Crystal & Symmetry & System & Functional & Density of states within about 0.2 eV of the Fermi level [states/eV per atom] \\
\hline
Ta2NbTi3C3 & P3m1 & on the lattice of Ta2NbMo3C3 & r2SCAN & 0.909 \\